| Crystal | Theory | Minimum atom–atom distance between film and substrate [angstrom] |
|---|---|---|
| Pc Ag2ZnSiS4(010) on Fd-3m Si(111) | r2SCAN+rVV10 | 2.29 |